Calculated properties

1. ordered Cd0.5Hg0.5S(100) surface (No. 115), 10.4 Å film: r2SCAN meta-GGA E_vac − E_VBM 5.9 eV
2. Ti2ZnGe3 (Amm2), (010) surface, 5.5 Å film: DFT (PBEsol) (remark: doubtful: the cells may differ in a second way, such as a distortion that only some of them made, so their differences needn't come from the stated change) vacuum work function 4.5 eV
3. Hf2 S8 Sn1 V1 (No. 10), neutral sulfur vacancy defect (Va_S) (next to 1 Hf and 2 V), 36-atom cell, from the pure elements: r2SCAN meta-GGA (remark: doubtful: it includes the strain energy of another functional's geometry) formation energy 0.8 eV
4. As1 Ba4 P3 Pt8 (No. 21): r2SCAN meta-GGA DOS within ~0.4 eV of E_F 0.341 states/eV per atom, energy relative to the composition-weighted average of BaPt2P and BaPt2As in their I41/amd forms -3.829 meV/atom
5. Co2 Cu1 F8 Sr1 (No. 65): r²SCAN+rVV10 (remark: doubtful) average electron effective mass 3.86 m0
6. Ge1 O2(100) surface (No. 12), 13.7 Å film: r²SCAN+rVV10 surface energy 1.1 J/m2
7. Sc2TeSe (P63/mmc), (11-20) surface, 9.7 Å film: HSE06 hybrid DFT (remark: doubtful: it includes the strain energy of another functional's geometry) surface energy 0.8 J/m2
8. Au2ZnGa2 (P63/mmc), Cu substituting for Au, 1 in 12: r2SCAN meta-GGA substitution energy 0.6 eV
9. Cr3 Cu2 Sb1 Se8 (No. 166), neutral selenium vacancy defect (VSe) (next to 2 Cr, 1 Cu and 1 Sb), 28-atom cell: r2SCAN meta-GGA DOS within ~0.4 eV of E_F 0.263 states/eV per atom, spin polarization near the Fermi level 30.06 %, cell spin magnetic moment 17.08 μB, largest single-site spin moment (m_max) 3.112 μB
10. C2 Sb2 Ti3 V1(11-20) surface (No. 156), 6.4 Å film: r2SCAN meta-GGA DOS within ~0.2 eV of E_F 0.549 states/eV per atom
11. Ca4Al3GaAs4O4 (Cm): r²SCAN+D3(BJ) direction-averaged hole mass m_h (harmonic mean) 0.302 m0
12. Ag8 Cu1 (No. 162), neutral copper-on-silver antisite defect (CuAg) (next to 9 Ag and 3 Cu), 27-atom cell, Cu-rich: HSE06 hybrid DFT (remark: doubtful: it includes the strain energy of another functional's geometry) formation energy 0.2 eV
13. Br1 O1 Sm1 (No. 129): DFT (PBEsol) DOS within ~0.2 eV of E_F 2.549 states/eV per atom, spin polarization near the Fermi level 100 %, largest single-site spin moment (m_max) 4.975 μB
14. Ta2 Ti1 W8(100) surface (No. 12), 15.6 Å film: DFT (PBEsol) surface energy 3.7 J/m2
15. Ba3YSb3 (C2/c), Ca substituting for Ba (4-fold site), 1 in 12: r²SCAN+SOC (remark: doubtful: it includes the strain energy of another functional's geometry) substitution energy 0.4 eV
16. Mo2 S3 Se3 V1 (No. 8), isolated sheet, 1 layer: SCAN+rVV10 DOS within ~0.2 eV of E_F 0.411 states/eV per atom